crystal  space group  case  theory  remark  result
SrMo2Tc2O8 (strontium molybdenum technetium oxide)  No. 1  non-spin-polarized  r2SCAN  -  volume 14 Å³/atom
YAlB4  Cmmm  (131) surface  r2SCAN  -  surface energy 2.0 J/m2
Ta3N4 (tantalum nitride)  No. 62  -  r2SCAN  -  energy of formation -1.2 eV/atom
NiSi2N3  Cmc21  -  r2SCAN  -  density 4.44 g/cm³; energy above competing phases 183 meV/atom; cohesive energy 5.54 eV/atom
V2Fe3RuBeSi  No. 25  -  r2SCAN  -  net moment 0.0 μB/atom
CoHf2Se6 (cobalt hafnium selenide)  No. 12  -  r²SCAN+rVV10  -  energy of formation -1.0 eV/atom
NiPtGeO5  No. 7  -  r²SCAN+U  the magnetic order is undecided  largest atomic moment 1.48 μB; magnetisation 0.00 T
Mg3Mo  P4/nmm  -  r2SCAN  -  density 3.37 g/cm³; energy above competing phases 28 meV/atom; cohesive energy 2.66 eV/atom; states at Fermi level 0.48 per eV per atom
MnFe6Ga6 intermetallic  No. 71  -  r2SCAN  -  shear modulus 69 GPa; Young's modulus 176 GPa
ZrSe4 (zirconium selenide)  No. 125  -  r²SCAN+rVV10  -  net moment 0.0 μB/atom
WSi3 (tungsten silicide)  No. 70  -  r2SCAN  -  density 7.58 g/cm³; energy above competing phases 88 meV/atom; cohesive energy 5.64 eV/atom
Sr3MoTe5  P-1  -  r²SCAN+rVV10  -  net moment 0.0 μB/atom
spinel CuV2S4  -  -  PBEsol+Gutzwiller  -  mass enhancement by the Gutzwiller approximation 1.21; electronic heat capacity coefficient γ by the Gutzwiller approximation, per formula unit 15.9 mJ/(mol K²); root-mean-square local moment along one axis by the Gutzwiller approximation, on the most magnetic site 1.79 μB
WFeSi (tungsten iron silicide)  No. 62  double counting: fixed, bands: pbesol, kelvin: 600  PBEsol+DMFT at 600 K with a fixed double counting, paramagnetic  -  paramagnet's gap by DMFT 0.0 eV; mass enhancement by DMFT 1.70; electronic heat capacity coefficient γ by DMFT, per formula unit 9.0 mJ/(mol K²); paramagnet's largest lasting local moment along one axis by DMFT 0.60 μB; largest instantaneous local moment along one axis by DMFT 1.81 μB
MoMn5C3  Cm  (111) surface  r2SCAN  -  surface energy 2.2 J/m2
Sc2ZrO5 (scandium zirconium oxide)  No. 194  -  r2SCAN  -  density 4.82 g/cm³; energy above competing phases 191 meV/atom; cohesive energy 7.12 eV/atom